Computed values

| Compound | Space group | Case | Method | Remark | Result | experimental value |
|---|---|---|---|---|---|---|
| Nb4W5 | I4/mmm, No. 139 | - | vdW-DF-C09 | - | calculated bandgap energy 0.00 eV | - |
| ilmenite zinc tin trioxide | - | - | HSE06 | - | conduction-band effective mass 0.24 m_0 | - |
| rutile VO2 | P42/mnm | spins up-down-up-down | LDA | - | total magnetic moment per atom 0.00 μB per atom | - |
| LuS2 | C2/m, No. 12 | - | r2SCAN | - | E_f -1.94 eV atom⁻¹ | - |
| Mn3B4 | Immm, No. 71 | P = 4 GPa | r2SCAN | - | distance from Mn to its farthest first-shell neighbor 2.351 Å; relative volume variation -1.655 % | - |
| Cd3SbCl3 | Pm-3m, No. 221 | - | SCAN | - | E_f -0.79 eV atom⁻¹ | - |
| Ga2AlB2As5 | Cm, No. 8 | (010) biaxial strain, ε = +0.5% | TPSS | - | calculated lowest direct bandgap 0.536 eV | - |
| BAl4N2P3 | I-4m2, No. 119 | - | MACE-MPA-0 (machine-learned potential) | - | Hill shear modulus 55.48 GPa; polycrystalline Young's modulus (Hill) 144.0 GPa; elastic tensor component C11 186.9 GPa; elastic tensor component C12 61.13 GPa; elastic tensor component C13 99.61 GPa; elastic tensor component C33 178.5 GPa | - |
| IrCuAl2 | Cmme, No. 67 | ε_[010] = -0.8%, uniaxial | LDA | - | density of states N(E) averaged over approximately E_F ± 0.2 eV 0.086 states/eV per atom | - |
| Be4FeGe | F-43m, No. 216 | - | PBEsol | - | longitudinal wave speed c_L in a polycrystal 7.301 km s⁻¹; shear sound speed (polycrystalline) 4.213 km s⁻¹; elastic-constant Debye temperature T_D 677.4 K | - |
| Ti2MoN3 | Immm, No. 71 | P = 6 GPa | PBEsol | - | atomic volume 9.3 A^3/atom | - |
| NiPtF6 | P312, No. 149 | - | r²SCAN-L | - | conduction-band effective mass 1.74 m_0 | - |
| high quartz (silicon dioxide) | - | ε_[0001] = +1.6%, uniaxial | GLLB-SC | - | calculated bandgap energy 9.76 eV | unstrained SiO2 (phase not stated): band gap = 9.0 eV (indirect) |
| Mg4Ce2PtCu | Amm2, No. 38 | - | HSE06 | - | density of states N(E) averaged over approximately E_F ± 0.2 eV 0.415 states/eV per atom; spin polarisation in the vicinity of the Fermi level 4.83 %; maximum atom-resolved spin moment 1.002 μB | - |
| BeCd3SeTe3 | Amm2, No. 38 | - | PBEsol | - | conduction-band effective mass 0.09 m_0 | - |
| V3Nb5 | P4/mmm, No. 123 | in the V3Mo5 lattice | PBEsol | doubtful: two programs disagree under PBEsol | reflectivity R(λ = 589 nm) 62.78 %; optical constant n at 589 nm 2.986; extinction coefficient κ (λ = 589 nm) 4.025 | - |
| C7H10Se5 | P1, No. 1 | - | LDA | doubtful: it includes the strain energy of another functional's geometry | E_f 0.08 eV atom⁻¹ | - |
| Y4CdAuZn2 | Pmm2, No. 25 | (100) biaxial strain, ε = +0.75% | r2SCAN | - | distance from Au to its farthest first-shell neighbor 3.138 Å; ε_⊥ (normal to the (100) plane) -0.804 % | - |
| ScAgSe2 | P-421m, No. 113 | - | SevenNet-0 (machine-learned potential) | - | Hill shear modulus 21.28 GPa; polycrystalline Young's modulus (Hill) 56.51 GPa; elastic tensor component C11 80.59 GPa; elastic tensor component C12 41.87 GPa; elastic tensor component C13 42.97 GPa; elastic tensor component C33 75.74 GPa | - |
| FeCuS3 | R-3, No. 148 | - | PBEsol | - | density of states N(E) averaged over approximately E_F ± 0.2 eV 0.846 states/eV per atom; maximum atom-resolved spin moment 0.953 μB | - |
| MgBeZn2Se4 | Fmm2, No. 42 | - | MACE-MPA-0 (machine-learned potential) | - | atomic volume 22.8 A^3/atom | - |
| GaOBr | Pmmn | - | rVV10 | - | incompressibility 46 GPa | - |
| MnFe2Si | Fm-3m, No. 225 | (001) plane strained biaxially by +3%, remaining dimensions unchanged | LDA | - | density of states N(E) averaged over approximately E_F ± 0.2 eV 0.975 states/eV per atom; Fermi-surface average of v_F 1.340 10⁵ m/s; spin polarisation in the vicinity of the Fermi level 95.84 %; maximum atom-resolved spin moment 2.416 μB; E_strain 30.67 meV/atom; avg. in-plane stress (+ = tension) 15.28 GPa | - |
| SnGa2GeP4 | Fmm2 | on the lattice of SnIn2GeP4 | PBEsol | - | calculated bandgap energy 0.00 eV | - |